Computed values

ZrAuAl2, (001) film, about 13 Å thick (on the ordered crystal's own axes), with In for the outermost Al / r2SCAN / density of states N(E) averaged over approximately E_F ± 0.2 eV 0.622 states/eV per atom
VCoGe(010) surface (space group #62), 5.5 Å thick film / r2SCAN (remark: doubtful) / density of states N(E) averaged over approximately E_F ± 0.2 eV 0.623 states/eV per atom / spin polarization near the Fermi level -5.05 % / maximum local spin moment 1.721 Bohr magnetons
Pt5PdGe2Si (space group Amm2), (010) surface, 17.1 Å film / r²SCAN+D3(BJ) / density of states N(E) averaged over approximately E_F ± 0.2 eV 0.269 states/eV per atom
ScPdP(10-10) surface (space group #189), 11.3 Å thick film / HSE06 / density of states N(E) averaged over approximately E_F ± 0.2 eV 0.391 states/eV per atom